{"formula": "Cs5CuSb2", "sg": "R-3m", "case": "(10-10) surface, 9.2 Å film", "xc": "GGA-PBEsol", "calculated E_gap [eV]": 0.00}
{"formula": "MgCdTe₂ (magnesium cadmium telluride)", "sg": "R3m, rhombohedral", "case": "Bi on the Mg site (site 1 of 2), 1 in 8", "xc": "optPBE-vdW", "net magnetic moment of the simulation cell (spin only) [Bohr magnetons]": 0.977, "largest local spin magnetic moment μ_spin [Bohr magnetons]": 0.328}
{"formula": "Cu₂ZnGaTe₄ (copper zinc gallium telluride)", "sg": "I4̄2m, tetragonal", "case": "Fe on the Zn site, 1 in 4", "xc": "GGA-PBEsol", "energy of substitution [eV]": 1.28}
{"formula": "chromium gallium carbide MAX phase", "case": "Hg on the Ga site, 1 in 8", "xc": "HSE06 hybrid DFT", "remark": "doubtful: the cell isn't fully relaxed", "energy of substitution [eV]": -7.77}
{"formula": "AlGaSSe₂ (0 1 0)", "sg": "Cc, monoclinic", "case": "17.2 Å film", "xc": "GGA-PBEsol", "conduction band minimum below the vacuum level [eV]": 3.98}
{"formula": "Co₆Al₅Ge (cobalt aluminum germanide)", "sg": "Cmmm, orthorhombic", "case": "Cu on the Co site (14-fold site), 16.7% Cu", "xc": "r2SCAN meta-GGA", "unit cell dimension a [Å]": 4.045, "cell parameter along the b axis [Å]": 12.10, "unit-cell parameter c [Å]": 5.764, "mean distance between the dopant and its 14 nearest neighbours [Å]": 2.664, "relative change in mean atomic volume [%]": 3.216}
{"formula": "AgBiW2O8", "sg": "C2/m", "xc": "r2SCAN meta-GGA", "volume per atom [A^3/atom]": 13.5}
{"formula": "ZnPb3Se4", "sg": "Pm-3m", "xc": "r2SCAN meta-GGA", "formation energy [eV/atom]": -0.52}
{"formula": "intermetallic MgHfRhGa", "sg": "F4̄3m, cubic", "xc": "MS0", "DOS near E_F (about ±0.4 eV) [states/eV per atom]": 0.433}
{"formula": "Hg₃ZnSe₄ (mercury zinc selenide)", "sg": "I4̄2m, tetragonal", "case": "(1 0 0) surface, 15.0 Å film", "xc": "GGA-PBEsol", "surface energy [J/m^2]": 0.46}
{"formula": "SSe₃TeZn₅", "sg": "P1, triclinic", "case": "neutral Se vacancy (site 3 of 3), 30-atom cell", "xc": "sX-LDA", "calculated largest spacing between adjacent energy levels near the Fermi level [eV]": 2.231, "calculated gap between the highest occupied and lowest unoccupied levels [eV]": 2.231}
{"formula": "LiTcF₆ (lithium technetium fluoride)", "sg": "Fm3̄m, cubic", "xc": "r2SCAN-L", "DOS near E_F (about ±0.4 eV) [states/eV per atom]": 0.997}
{"formula": "InGa₅Al₂N₈ (indium gallium aluminum nitride)", "sg": "C222, orthorhombic", "case": "neutral H at an interstitial site, 32-atom cell", "xc": "HSE06 hybrid DFT", "calculated largest spacing between adjacent energy levels near the Fermi level [eV]": 2.907, "calculated gap between the highest occupied and lowest unoccupied levels [eV]": 0.000}
{"formula": "Al₃As₅BGa (1 0 0)", "sg": "Imm2, orthorhombic", "case": "3.9 Å film", "xc": "HSE06 hybrid DFT", "conduction band minimum below the vacuum level [eV]": 3.61}
{"formula": "Ta2Pt9Ni", "sg": "P4/mmm", "xc": "r2SCAN meta-GGA", "unit cell dimension a [Å]": 3.952, "unit-cell parameter c [Å]": 11.71}
{"formula": "Na4TlI5", "sg": "Immm", "case": "(010) surface, 13.2 Å film", "xc": "PET-MAD-S 1.6+D3(BJ) (machine-learned potential)", "surface energy [J/m^2]": 0.17}